AlZnPd4Zr2 (space group P-3m1)
functional: DFT-PBEsol
ΔEf: -0.75 eV atom⁻¹

NiAs-type CuSn, -1.2% equibiaxial strain in (10-10)
functional: TM
average DOS within approximately ±0.2 eV of the Fermi level: 0.319 states/eV per atom
mean magnitude of the group velocity on the Fermi surface: 11.49 10⁵ m/s
E_strained − E_unstrained: 1.836 meV per atom
average in-plane stress (tensile positive): -1.416 GPa

Zr3TaC2N2 (space group P-6m2), using the TaNb3C2N2 cell parameters
functional: DFT (r2SCAN)
average DOS within approximately ±0.2 eV of the Fermi level: 0.341 states/eV per atom

Hf3S4Te2 (space group C2/m), -1% biaxial strain in the (100) plane
functional: r2SCAN+D3(BJ)
volume: 26.1 Å3/atom

Sn2Ru2LaCa (space group P4mm), +3% equibiaxial strain in (001)
functional: r2SCAN+SOC
volume: 25.5 Å3/atom

RbNaS (space group P4/nmm)
functional: rSCAN
calculated Eg: 2.88 eV

InGa2N3 (space group I-4m2), +1.5% uniaxial strain along [001]
functional: hybrid DFT (HSE06)
calculated direct band gap: 1.755 eV

β-WO3 (space group Pbcn), under uniaxial strain of +1% in the [100] direction
functional: hybrid DFT (HSE06)
calculated direct band gap: 2.850 eV
E_strained − E_unstrained: 0.174 meV per atom
uniaxial stress (tension positive): 0.529 GPa
experimental value: unstrained WO3 (P21/c): smallest direct gap = 3.5 eV (direct optical gap, photoelectrochemical)

Ag5Ir2 (space group C2/m)
functional: DFT (r2SCAN)
ΔEf: 0.34 eV atom⁻¹

Ga2MgSe2Te2 (space group C2), +2% equibiaxial strain in (100)
functional: r2SCAN+D3(BJ)
lowest optical phonon frequency at Γ (imaginary shown as negative): 63.27 1/cm
mean electronic dielectric constant ε∞: 6.797
n_avg (long-wavelength limit, mean over directions): 2.607

PbSr3Se4 (space group P4/mmm)
functional: DFT-PBEsol
C13: 14.58 GPa
C33: 111.4 GPa
C44: 18.05 GPa
Poisson's ratio (Voigt–Reuss–Hill average): 0.252
longitudinal sound velocity vl (polycrystalline): 3.911 km/s
polycrystalline transverse sound velocity: 2.252 km/s

NiCoLa2S6 (space group R-3)
functional: DFT (r2SCAN)
remark: without LO-TO splitting
top zone-centre optical mode: 344 1/cm

Cu4PtSr (space group P-6m2)
functional: hybrid DFT (HSE06)
calculated Eg: 0.00 eV

Sn4Si3C (space group P3m1)
functional: hybrid DFT (HSE06)
lowest optical phonon frequency at Γ (imaginary shown as negative): 48.08 1/cm

Ga3Co4Ge (space group P4/mmm), under uniaxial strain of -0.5% in the [110] direction
functional: DFT (r2SCAN)
calculated Eg: 0.00 eV

Pt2Ru4NbTa (space group I4/mmm)
functional: DFT (r2SCAN)
average DOS within approximately ±0.2 eV of the Fermi level: 0.738 states/eV per atom